Calculations on CeZrPd2Sb2 (space group P-3m1) with GGA-PBEsol (remark: not the ground state) yield a min. optical phonon freq. at Γ (imag. as negative) of 48.48 cm^-1.
Calculations on tetragonal yttrium oxide fluoride (space group #129) with MACE-MPA-0 (machine-learned potential) yield a min. optical phonon freq. at Γ (imag. as negative) of 93.64 cm^-1.